DFT results

## Mg2ThI6 [P3m1]
HSE06 results
calculated E_g^dir: 1.35 eV

## Ba3La4O9 [R3]
r²SCAN results
density ρ: 5.83 g/cm^3
signed distance to the hull of all other phases (positive above): 55 meV per atom
atomization energy per atom: 6.26 eV per atom

## CsAlCl4 [I41/a]
r2SCAN+rVV10 results
formation energy from the elements: -2.12 eV per atom

## KEuS2 [R-3m]
r2SCAN+rVV10 results
density ρ: 3.94 g/cm^3
signed distance to the hull of all other phases (positive above): 19 meV per atom
atomization energy per atom: 4.24 eV per atom
total density of states (TDOS) at E_F: 0.66 per eV per atom

## CaZrAsN [P4/nmm]
HSE06 results
calculated E_g^dir: 1.06 eV

## SrMnTc2O6 [Pmn21]
r2SCAN+U results
site magnetic moment (max.): 4.26 μB
magnetization: 0.00 T
energy gain of the FM state over the most stable alternative spin configuration: -3.1 meV per magnetic atom

## AgCaF5 [P-1]
r²SCAN results
first-stage gravimetric F2 release capacity: 7.8 %

## V2Ga5Al [P4/mmm]
r²SCAN results
calculated band-gap energy: 0.00 eV

## Mn4O7 [R-3]
r2SCAN+U results
cell volume per atom: 11.2 A^3/atom

## MnBe2 [P63/mmc]
PBE results
cell volume per atom: 8.5 A^3/atom

## U5RuN3 [P4/mmm]
r²SCAN results
density ρ: 14.71 g/cm^3
signed distance to the hull of all other phases (positive above): 125 meV per atom
atomization energy per atom: 6.31 eV per atom
total density of states (TDOS) at E_F: 1.36 per eV per atom

## Li4CoTiO6 [P2/m], u: 6.0, double counting: following, kelvin: 600
PBEsol+DMFT at 600 K with U = 6 eV results
magnetic-ion PDOS normalized to the total DOS at the poorer DMFT gap edge (0 when the gap is absent or determined by a wide band): 75 %

## LiFe2Ni6Ge4 [P6/mmm]
r²SCAN results
cell volume per atom: 12.6 A^3/atom

## Cs3LiS2 [P21/m]
HSE06 results
calculated E_g^dir: 3.14 eV

## Ge2SiO6 [P2/m]
r2SCAN+rVV10 results
net magnetization: 0.00 Bohr magnetons per atom

## Cs4Rb3Fe2F11 [I4/mmm]
r2SCAN+U results
calculated band-gap energy: 3.04 eV